Computed values

crystal & symmetry & functional & result \\
\hline
LiScSe$_{2}$ & P$\bar{3}$m1 & GGA-PBEsol & hole eff. mass (directional harmonic avg.) 0.348 m₀; G$_{VRH}$ 34.52 GPa; E$_{Hill}$ 83.87 GPa; single-crystal elastic constant C11 112.2 GPa; single-crystal elastic constant C12 34.01 GPa \\
SSr$_{3}$Te$_{2}$ & I4/mmm & SCAN+rVV10 & hole eff. mass (directional harmonic avg.) 0.388 m₀ \\